Simulation summary

Sr2CaPbTe4 (P2/m); DFT-HSE06; transverse acoustic velocity v_T in polycrystalline form 2.042 km s⁻¹; θ_D from the mean sound velocity 205.0 K
In3GaS4Te2 (P1); DFT-HSE06; transverse acoustic velocity v_T in polycrystalline form 1.688 km s⁻¹; θ_D from the mean sound velocity 178.9 K
Pb2HfGeN4 (Cm); DFT-PBEsol; transverse acoustic velocity v_T in polycrystalline form 2.203 km s⁻¹; θ_D from the mean sound velocity 289.5 K
orthorhombic Ni₂PtRu₃W₂ (Fmmm); PET-OMat-S (machine-learned potential); transverse acoustic velocity v_T in polycrystalline form 2.986 km s⁻¹; θ_D from the mean sound velocity 413.6 K